compound; symmetry; case; method; remark; result; experiment
CsMnO6At; P312; neutral oxygen vacancy (VO), 27-atom cell; GGA-PBEsol; -; "total spin magnetic moment of the cell 6.998 Bohr magnetons; maximum spin magnetic moment on a single atom 2.490 Bohr magnetons"; -
Pu4Sb3P; Pm-3m; -; r²SCAN; -; "density of electronic states g(E) within roughly 0.4 eV on either side of the Fermi level 1.281 states/eV per atom; spin polarization near EF 96.08 %; maximum spin magnetic moment on a single atom 5.112 Bohr magnetons; alloy formation enthalpy from the Fm-3m parent compounds PuSb and PuP 52.32 meV atom⁻¹"; -
TaNi4Ga; C2/m; (100) surface, 8.5 Å film; HISS; -; work function φ 4.74 eV; -
AgSbS2; P4mm; (100) surface, 11.0 Å film; r²SCAN; -; E_vac − E_VBM 4.92 eV; -
YSc3In2N6; P3m1; sulfur at the nitrogen position (SN) (site 1 of 6), 1 in 24; HSE; doubtful: the k-mesh, or the interpolation on it, may be too coarse; calculated largest spacing between adjacent energy levels near the Fermi level 1.372 eV; -
VAu8; I4/mmm; (001) surface, 4.0 Å film; GGA-PBEsol; not the ground state; "density of electronic states g(E) within roughly 0.2 eV on either side of the Fermi level 0.809 states/eV per atom; maximum spin magnetic moment on a single atom 2.408 Bohr magnetons"; -
TiPtPd; Pnma; Mg substituting for Ti, 1 in 8; GGA-PBEsol; -; density of electronic states g(E) within roughly 0.4 eV on either side of the Fermi level 0.594 states/eV per atom; -
Cu8Ti2Pt; C2/m; -; GGA-PBEsol; -; V/N 12.6 Å3/atom; -
Ti2NbSi2; P4/mbm; zirconium at the titanium position (ZrTi), 1 in 12; r²SCAN; -; "lattice parameter a 6.716 angstrom; unit-cell parameter c 3.450 angstrom; avg. dopant–NN distance (6 neighbors) 2.696 angstrom; relative change in mean atomic volume 1.427 %"; -
PtPd2Au; R-3m; -; HSE12s; -; calculated E_gap 0.00 eV; -
B2 VRu; Pm-3m; (110) surface, 12.6 Å film; SOGGA; -; calculated E_gap 0.00 eV; bulk VRu (CsCl type, Pm-3m): band gap = 0 eV (a metal, no gap)
SrSnP2O8; P-3; neutral interstitial hydrogen (H_i), 36-atom cell; HSE; -; "calculated largest spacing between adjacent energy levels near the Fermi level 3.124 eV; calculated HOMO-LUMO energy gap ΔEHL 1.346 eV; total spin magnetic moment of the cell 1 Bohr magnetons; maximum spin magnetic moment on a single atom 0.263 Bohr magnetons"; undoped SrSnP2O8 (phase not stated): optical gap = 3.76 eV (UV absorption edge, UV-Vis absorption)
Bi2CN17; P1; middle pair; rVV10; doubtful: the reference from which the result counts may be unsound; pair interaction energy (negative = attractive) -0.881 eV; -
Cs2GeAs2; Ibam; neutral germanium-on-arsenic antisite (GeAs), 30-atom cell; WC; -; calculated HOMO-LUMO energy gap ΔEHL 0.170 eV; -
Ti4Ru5Si; P4/mmm; neutral ruthenium vacancy (VRu) (site 1 of 3), 40-atom cell; r²SCAN+SOC; -; density of electronic states g(E) within roughly 0.4 eV on either side of the Fermi level 0.297 states/eV per atom; -
Y2PtSi; P21/m; (001) surface, 14.6 Å film; HSE; -; density of electronic states g(E) within roughly 0.2 eV on either side of the Fermi level 0.213 states/eV per atom; -
FrYO2; P63/mmc; (11-20) surface, 5.3 Å film; HISS; -; calculated E_gap 2.88 eV; -
fluorite-type CoSi2; Fm-3m; indium at the cobalt position (InCo), 1 in 16; GGA-PBEsol; -; density of electronic states g(E) within roughly 0.4 eV on either side of the Fermi level 0.317 states/eV per atom; -
Be4Si3GeP2Sb2As4; P1; -; r²SCAN; doubtful: the gap is so narrow that the bands may be inverted; effective mass of electrons 0.14 mₑ; -
γ-TiAl; P4/mmm; La substituting for Ti, 1 in 16; GGA-PBEsol; -; density of electronic states g(E) within roughly 0.4 eV on either side of the Fermi level 0.902 states/eV per atom; -
D024 TiPt3; P6_3/mmc; -; r²SCAN+SOC; -; density of electronic states g(E) within roughly 0.4 eV on either side of the Fermi level 0.499 states/eV per atom; -
MgIn6Sn2; P-3m1; -; LDA (VWN); -; calculated E_gap 0.00 eV; -
Hf3VAl2C2; P3m1; neutral vanadium vacancy (Vac_V), 32-atom cell, from the pure elements; HSE; doubtful: it includes the strain energy of another functional's geometry; formation enthalpy 3.84 eV; -
BaPdGe3; I4mm; (100) surface, 4.5 Å film; r²SCAN; -; calculated E_gap 0.00 eV; -